Relaxed structures from a DFT study of S on P's site at the Ga core of the Lomer edge dislocation in GaP (F-43m)

They can include metastable forms and reference structures, such as a clean host or a free molecule. Learned potentials proposed many of the starting structures, and made any amorphous part.

The defect in the dipole's cell (Ga280P279S, charge -1), relaxed in r2SCAN:
560
Lattice="19.1433 -19.3605 -1.9294 19.1434 19.3605 1.9258 0 0 15.4207" pbc="T T T"
Ga 19.162 -17.291 -0.004
P 21.183 -15.913 -0.005
P 17.377 -15.838 -0.004
Ga 19.669 -11.756 -0.004
Ga 23.498 -11.807 -0.004
Ga 15.91 -11.662 -0.007
Ga 12.147 -11.511 -0.003
P 25.493 -10.467 -0.005
P 21.604 -10.378 -0.003
P 10.207 -10.252 -0.001
P 14.072 -10.25 -0.007
P 17.824 -10.328 -0.004
Ga 8.277 -6.41 0.01
Ga 12.138 -6.41 0.01
Ga 15.888 -6.305 0
Ga 19.61 -6.214 -0.003
Ga 23.47 -6.202 -0.004
Ga 27.392 -6.146 -0.004
Ga 31.311 -6.146 -0.004
P 10.208 -5.179 0.008
P 6.449 -5.018 0.004
P 13.967 -5.019 0.003
P 17.669 -4.834 -0.002
P 21.483 -4.822 -0.004
P 25.372 -4.772 -0.003
P 33.331 -4.771 -0.005
P 29.352 -4.698 -0.004
Ga 8.997 -1.187 -0.004
Ga 11.42 -1.188 -0.003
Ga 5.315 -0.78 0.001
Ga 15.101 -0.781 0
Ga 1.456 -0.704 -0.001
Ga 18.96 -0.704 -0.003
Ga 22.85 -0.661 -0.003
Ga 35.853 -0.66 -0.006
Ga 26.779 -0.583 -0.004
Ga 31.921 -0.582 -0.004
P 18.779 -18.637 1.924
Ga 17.598 -14.486 1.923
Ga 21.397 -14.547 1.923
P 23.409 -13.205 1.923
P 19.555 -13.118 1.924
P 15.836 -12.984 1.922
Ga 10.207 -8.964 1.926
Ga 14.076 -8.966 1.926
Ga 17.835 -8.99 1.925
Ga 21.614 -8.989 1.924
Ga 25.49 -9.034 1.923
P 8.27 -7.704 1.929
P 12.144 -7.704 1.928
P 15.953 -7.62 1.926
P 19.699 -7.584 1.924
P 23.543 -7.609 1.924
P 27.415 -7.583 1.923
Ga 10.208 -3.872 1.932
Ga 6.568 -3.704 1.931
Ga 13.849 -3.705 1.93
Ga 17.481 -3.474 1.926
Ga 21.306 -3.444 1.924
Ga 25.249 -3.367 1.925
Ga 33.453 -3.366 1.922
Ga 29.351 -3.253 1.923
P 8.449 -2.426 1.924
P 11.967 -2.427 1.924
P 4.91 -2.121 1.926
P 15.506 -2.122 1.925
P 19.297 -2.056 1.924
P 23.161 -2.028 1.925
P 35.542 -2.027 1.922
P 27.17 -1.924 1.924
P 31.532 -1.924 1.923
Ga 7.863 1.834 1.925
Ga 12.554 1.834 1.925
Ga 3.883 2.021 1.926
Ga 16.533 2.021 1.924
Ga 20.397 2.069 1.925
Ga 24.155 2.131 1.924
Ga 34.546 2.131 1.923
Ga 27.698 2.559 1.925
Ga 31.002 2.559 1.922
P 10.208 2.982 1.924
P 5.993 3.329 1.924
P 14.423 3.329 1.923
P 18.377 3.447 1.925
P 22.181 3.524 1.924
P 25.757 3.772 1.924
P 32.944 3.772 1.923
P 29.35 4.112 1.924
Ga 8.271 7.412 1.925
Ga 12.145 7.413 1.925
Ga 16.062 7.553 1.925
Ga 19.889 7.605 1.924
Ga 23.648 7.699 1.921
Ga 27.411 7.849 1.923
P 10.208 8.873 1.925
P 14.067 8.894 1.925
P 17.954 8.984 1.924
P 21.735 9.034 1.924
P 25.486 9.111 1.92
Ga 19.949 13.147 1.925
Ga 23.671 13.057 1.927
Ga 16.089 13.159 1.925
P 18.076 14.54 1.925
P 21.89 14.528 1.925
P 33.331 -4.772 3.85
Ga 35.853 -0.659 3.85
P 30.468 1.289 3.85
Ga 33.044 5.09 3.85
P 23.721 6.377 3.849
Ga 19.161 -17.289 3.851
P 21.183 -15.912 3.851
P 17.376 -15.835 3.852
Ga 19.67 -11.756 3.852
Ga 23.498 -11.807 3.85
Ga 15.914 -11.667 3.852
Ga 12.147 -11.51 3.852
P 25.493 -10.467 3.85
P 21.605 -10.378 3.851
P 10.207 -10.252 3.853
P 14.078 -10.258 3.852
P 17.825 -10.329 3.852
Ga 8.288 -6.408 3.853
Ga 12.127 -6.408 3.852
Ga 15.884 -6.303 3.852
Ga 19.609 -6.214 3.852
Ga 23.47 -6.202 3.851
Ga 27.392 -6.145 3.851
Ga 31.311 -6.146 3.851
P 10.208 -5.163 3.852
P 6.454 -5.018 3.853
P 13.962 -5.019 3.852
P 17.668 -4.834 3.852
P 21.483 -4.822 3.851
P 25.372 -4.772 3.852
P 29.352 -4.698 3.851
Ga 8.997 -1.182 3.852
Ga 11.419 -1.182 3.853
Ga 5.316 -0.78 3.853
Ga 15.1 -0.78 3.852
Ga 1.456 -0.703 3.854
Ga 18.96 -0.703 3.852
Ga 22.85 -0.661 3.853
Ga 26.779 -0.582 3.851
Ga 31.92 -0.581 3.851
P 7.424 0.517 3.853
P 12.992 0.516 3.853
P 3.514 0.675 3.854
P 16.901 0.675 3.852
P 20.781 0.723 3.853
P 24.653 0.812 3.851
P 34.049 0.812 3.851
P 28.233 1.288 3.853
Ga 10.208 4.452 3.852
Ga 6.156 4.714 3.853
Ga 14.26 4.713 3.852
Ga 18.162 4.813 3.852
Ga 21.96 4.875 3.85
Ga 25.656 5.091 3.851
Ga 29.35 5.355 3.85
P 8.25 5.965 3.852
P 12.166 5.965 3.852
P 16.15 6.155 3.853
P 20.003 6.243 3.851
P 27.419 6.572 3.851
P 31.282 6.572 3.85
Ga 10.208 10.32 3.853
Ga 14.069 10.326 3.853
Ga 17.945 10.372 3.852
Ga 21.724 10.371 3.852
Ga 25.482 10.395 3.853
P 23.606 11.741 3.853
P 12.145 11.777 3.853
P 16.016 11.753 3.852
P 19.859 11.777 3.852
Ga 18.254 15.918 3.853
Ga 22.078 15.887 3.853
P 20.262 17.305 3.852
P 18.779 -18.637 5.778
Ga 17.597 -14.486 5.781
Ga 21.397 -14.546 5.778
P 23.408 -13.203 5.778
P 19.555 -13.118 5.78
P 15.836 -12.984 5.782
Ga 10.208 -8.963 5.779
Ga 14.076 -8.966 5.778
Ga 17.835 -8.99 5.779
Ga 21.614 -8.989 5.779
Ga 25.49 -9.034 5.778
P 8.27 -7.704 5.777
P 12.145 -7.704 5.776
P 15.953 -7.62 5.778
P 19.7 -7.584 5.779
P 23.543 -7.609 5.779
P 27.415 -7.583 5.778
Ga 10.208 -3.872 5.772
Ga 6.568 -3.704 5.775
Ga 13.849 -3.705 5.775
Ga 17.481 -3.474 5.778
Ga 21.305 -3.444 5.779
Ga 25.249 -3.367 5.78
Ga 33.453 -3.366 5.777
Ga 29.351 -3.253 5.779
P 8.45 -2.427 5.781
P 11.967 -2.428 5.782
P 4.91 -2.121 5.78
P 15.506 -2.121 5.779
P 19.297 -2.056 5.779
P 23.161 -2.028 5.78
P 35.542 -2.027 5.777
P 27.17 -1.924 5.779
P 31.532 -1.924 5.778
Ga 7.863 1.835 5.781
Ga 12.554 1.834 5.781
Ga 3.883 2.022 5.781
Ga 16.533 2.021 5.779
Ga 20.398 2.07 5.78
Ga 24.155 2.132 5.779
Ga 34.545 2.132 5.778
Ga 27.698 2.56 5.78
Ga 31.002 2.561 5.777
P 10.208 2.983 5.78
P 5.993 3.329 5.782
P 14.423 3.329 5.781
P 18.377 3.448 5.78
P 22.182 3.526 5.779
P 25.757 3.774 5.779
P 32.944 3.774 5.778
P 29.35 4.113 5.778
Ga 8.272 7.413 5.78
Ga 12.145 7.412 5.78
Ga 16.062 7.553 5.78
Ga 19.888 7.605 5.779
Ga 23.644 7.694 5.779
Ga 27.411 7.851 5.779
P 10.208 8.873 5.78
P 14.066 8.893 5.78
P 17.953 8.983 5.779
P 21.733 9.033 5.779
P 25.48 9.103 5.779
Ga 19.95 13.147 5.779
Ga 23.675 13.059 5.779
Ga 16.089 13.159 5.78
P 18.077 14.54 5.78
P 21.891 14.527 5.779
Ga 19.162 -17.291 7.706
P 21.183 -15.913 7.706
P 17.377 -15.838 7.707
Ga 19.669 -11.756 7.707
Ga 23.497 -11.806 7.706
Ga 15.911 -11.662 7.71
Ga 12.147 -11.511 7.708
P 25.493 -10.466 7.705
P 21.604 -10.377 7.707
P 10.207 -10.253 7.706
P 14.072 -10.251 7.711
P 17.824 -10.327 7.707
Ga 8.276 -6.41 7.695
Ga 12.138 -6.411 7.695
Ga 15.888 -6.305 7.704
Ga 19.61 -6.215 7.706
Ga 23.47 -6.202 7.706
Ga 27.392 -6.146 7.706
Ga 31.311 -6.146 7.706
P 10.207 -5.181 7.696
P 6.449 -5.017 7.702
P 13.966 -5.019 7.702
P 17.669 -4.834 7.706
P 21.483 -4.822 7.706
P 25.372 -4.772 7.707
P 33.331 -4.771 7.705
P 29.352 -4.698 7.706
Ga 8.996 -1.187 7.708
Ga 11.42 -1.188 7.708
Ga 5.315 -0.78 7.705
Ga 15.101 -0.78 7.704
Ga 1.456 -0.703 7.708
Ga 18.96 -0.704 7.706
Ga 22.85 -0.661 7.707
Ga 35.853 -0.66 7.705
Ga 26.779 -0.583 7.706
Ga 31.92 -0.581 7.706
P 7.426 0.513 7.712
P 12.99 0.513 7.712
P 3.514 0.675 7.709
P 16.901 0.675 7.707
P 20.781 0.723 7.708
P 24.653 0.812 7.706
P 34.049 0.812 7.706
P 28.233 1.288 7.707
P 30.468 1.289 7.704
Ga 10.208 4.453 7.707
Ga 6.154 4.717 7.708
Ga 14.262 4.716 7.707
Ga 18.162 4.814 7.708
Ga 21.96 4.875 7.708
Ga 25.656 5.091 7.707
Ga 33.044 5.091 7.706
Ga 29.35 5.355 7.706
P 8.25 5.966 7.708
P 12.166 5.966 7.707
P 16.151 6.157 7.708
P 20.003 6.244 7.707
P 23.722 6.377 7.71
P 27.419 6.572 7.706
P 31.281 6.572 7.706
Ga 10.208 10.32 7.708
Ga 14.07 10.326 7.708
Ga 17.945 10.372 7.707
Ga 21.724 10.371 7.706
Ga 25.482 10.395 7.705
P 23.606 11.741 7.705
P 12.145 11.777 7.708
P 16.016 11.753 7.707
P 19.859 11.777 7.707
Ga 18.254 15.918 7.707
Ga 22.078 15.887 7.705
P 20.262 17.305 7.707
P 18.779 -18.637 9.634
Ga 17.599 -14.488 9.635
Ga 21.397 -14.547 9.633
P 23.408 -13.203 9.633
P 19.555 -13.118 9.635
P 15.837 -12.986 9.635
Ga 10.207 -8.977 9.637
Ga 14.073 -8.961 9.64
Ga 17.833 -8.99 9.635
Ga 21.613 -8.989 9.635
Ga 25.49 -9.034 9.633
P 8.286 -7.691 9.631
P 12.129 -7.693 9.63
P 15.95 -7.618 9.634
P 19.697 -7.584 9.634
P 23.542 -7.609 9.634
P 27.414 -7.582 9.634
Ga 10.209 -3.834 9.552
Ga 6.554 -3.708 9.622
Ga 13.863 -3.709 9.622
Ga 17.483 -3.475 9.633
Ga 21.306 -3.444 9.634
Ga 25.249 -3.367 9.635
Ga 33.454 -3.366 9.632
Ga 29.351 -3.253 9.634
P 4.907 -2.118 9.634
P 15.509 -2.119 9.634
P 19.297 -2.056 9.634
P 23.161 -2.028 9.635
P 35.542 -2.027 9.632
P 27.169 -1.924 9.634
P 31.532 -1.924 9.633
Ga 7.862 1.84 9.634
Ga 12.555 1.839 9.634
Ga 3.883 2.022 9.636
Ga 16.533 2.021 9.634
Ga 20.397 2.069 9.635
Ga 24.155 2.131 9.634
Ga 34.545 2.131 9.633
Ga 27.698 2.559 9.635
Ga 31.002 2.56 9.632
P 10.208 2.985 9.636
P 5.992 3.332 9.636
P 14.424 3.332 9.635
P 18.377 3.447 9.636
P 22.181 3.524 9.635
P 25.757 3.772 9.634
P 32.944 3.772 9.633
P 29.35 4.112 9.633
Ga 8.271 7.413 9.635
Ga 12.145 7.413 9.635
Ga 16.063 7.553 9.635
Ga 19.889 7.605 9.635
Ga 23.648 7.699 9.638
Ga 27.411 7.849 9.634
P 10.208 8.873 9.635
P 14.067 8.894 9.636
P 17.955 8.984 9.635
P 21.735 9.034 9.635
P 25.486 9.111 9.639
Ga 19.949 13.147 9.634
Ga 23.671 13.057 9.631
Ga 16.089 13.159 9.635
P 18.076 14.54 9.635
P 21.89 14.528 9.633
P 8.438 -2.431 9.651
P 11.98 -2.432 9.651
Ga 19.162 -17.291 11.562
P 21.183 -15.913 11.561
P 17.377 -15.838 11.562
Ga 19.67 -11.757 11.562
Ga 23.497 -11.807 11.561
Ga 15.914 -11.666 11.562
Ga 12.149 -11.517 11.563
P 25.493 -10.467 11.561
P 21.604 -10.378 11.562
P 10.207 -10.26 11.563
P 14.075 -10.256 11.562
P 17.824 -10.328 11.562
Ga 8.239 -6.432 11.563
Ga 12.177 -6.433 11.562
Ga 15.883 -6.308 11.562
Ga 19.605 -6.215 11.562
Ga 23.468 -6.202 11.562
Ga 27.392 -6.146 11.562
Ga 31.312 -6.146 11.561
S 10.209 -5.154 11.562
P 6.455 -5 11.563
P 13.962 -5.001 11.562
P 17.662 -4.833 11.562
P 21.479 -4.822 11.562
P 25.371 -4.772 11.563
P 33.332 -4.772 11.56
P 29.352 -4.698 11.561
Ga 8.998 -1.172 11.563
Ga 11.418 -1.172 11.564
Ga 5.314 -0.781 11.564
Ga 15.102 -0.781 11.563
Ga 1.456 -0.704 11.564
Ga 18.96 -0.704 11.562
Ga 22.85 -0.661 11.563
Ga 35.853 -0.66 11.56
Ga 26.779 -0.583 11.561
Ga 31.921 -0.582 11.561
P 7.421 0.52 11.563
P 12.995 0.519 11.563
P 3.514 0.675 11.564
P 16.902 0.675 11.562
P 20.781 0.722 11.563
P 24.653 0.812 11.561
P 34.049 0.812 11.561
P 28.233 1.288 11.562
P 30.468 1.288 11.559
Ga 10.208 4.455 11.563
Ga 6.155 4.717 11.563
Ga 14.262 4.717 11.562
Ga 18.162 4.813 11.563
Ga 21.959 4.873 11.562
Ga 25.656 5.088 11.562
Ga 33.045 5.088 11.56
Ga 29.35 5.352 11.561
P 8.25 5.966 11.563
P 12.166 5.966 11.563
P 16.151 6.157 11.563
P 20.003 6.243 11.562
P 23.721 6.375 11.563
P 27.419 6.569 11.561
P 31.282 6.569 11.56
Ga 10.208 10.32 11.563
Ga 14.07 10.326 11.563
Ga 17.946 10.373 11.562
Ga 21.726 10.371 11.562
Ga 25.486 10.401 11.568
P 23.609 11.744 11.561
P 12.146 11.777 11.563
P 16.017 11.753 11.562
P 19.861 11.778 11.562
Ga 18.254 15.917 11.562
Ga 22.077 15.886 11.56
P 20.262 17.305 11.562
P 18.779 -18.638 13.489
Ga 17.599 -14.488 13.49
Ga 21.397 -14.547 13.489
P 23.408 -13.203 13.488
P 19.555 -13.119 13.49
P 15.837 -12.986 13.489
Ga 10.207 -8.976 13.488
Ga 14.073 -8.96 13.485
Ga 17.833 -8.991 13.489
Ga 21.613 -8.989 13.49
Ga 25.49 -9.034 13.488
P 8.286 -7.691 13.495
P 12.129 -7.692 13.494
P 15.95 -7.618 13.491
P 19.697 -7.584 13.49
P 23.542 -7.609 13.489
P 27.414 -7.582 13.489
Ga 6.555 -3.708 13.504
Ga 13.861 -3.709 13.503
Ga 17.483 -3.475 13.492
Ga 21.305 -3.445 13.49
Ga 25.249 -3.367 13.49
Ga 33.454 -3.366 13.487
Ga 29.351 -3.253 13.489
P 8.439 -2.431 13.475
P 11.978 -2.432 13.476
P 4.907 -2.118 13.492
P 15.509 -2.119 13.491
P 19.297 -2.056 13.49
P 23.161 -2.028 13.49
P 35.542 -2.027 13.487
P 27.169 -1.924 13.489
P 31.532 -1.924 13.489
Ga 7.861 1.839 13.492
Ga 12.555 1.839 13.491
Ga 3.883 2.021 13.492
Ga 16.533 2.021 13.49
Ga 20.397 2.069 13.491
Ga 24.155 2.131 13.489
Ga 34.546 2.131 13.488
Ga 27.698 2.558 13.49
Ga 31.002 2.559 13.487
P 10.208 2.984 13.49
P 5.992 3.332 13.491
P 14.424 3.332 13.49
P 18.376 3.447 13.491
P 22.181 3.524 13.49
P 25.757 3.772 13.489
P 32.944 3.772 13.488
P 29.35 4.111 13.489
Ga 8.271 7.413 13.491
Ga 12.145 7.413 13.491
Ga 16.062 7.553 13.491
Ga 19.889 7.605 13.49
Ga 23.644 7.695 13.49
Ga 27.409 7.844 13.489
P 10.208 8.873 13.491
P 14.067 8.894 13.491
P 17.954 8.984 13.49
P 21.734 9.034 13.49
P 25.484 9.105 13.489
Ga 19.954 13.147 13.49
Ga 23.677 13.053 13.489
Ga 16.092 13.159 13.49
P 18.08 14.54 13.49
P 21.898 14.529 13.49
Ga 10.208 -3.837 13.569
P 7.426 0.513 15.415
P 12.991 0.513 15.414
P 3.514 0.675 15.419
P 16.902 0.675 15.417
P 20.781 0.722 15.418
P 24.653 0.812 15.417
P 34.049 0.812 15.416
P 28.233 1.288 15.418
P 30.468 1.288 15.415
Ga 10.208 4.453 15.419
Ga 6.155 4.717 15.419
Ga 14.262 4.716 15.418
Ga 18.162 4.813 15.418
Ga 21.959 4.873 15.417
Ga 25.656 5.088 15.417
Ga 33.045 5.088 15.416
Ga 29.35 5.352 15.416
P 8.25 5.966 15.418
P 12.166 5.966 15.418
P 16.151 6.157 15.418
P 20.003 6.243 15.417
P 23.721 6.375 15.417
P 27.419 6.569 15.417
P 31.282 6.569 15.417
Ga 10.208 10.32 15.418
Ga 14.07 10.326 15.419
Ga 17.946 10.373 15.417
Ga 21.726 10.371 15.417
Ga 25.486 10.401 15.411
P 23.609 11.744 15.418
P 12.146 11.777 15.418
P 16.017 11.753 15.418
P 19.861 11.778 15.418
Ga 18.254 15.917 15.418
Ga 22.077 15.886 15.419
P 20.262 17.305 15.417
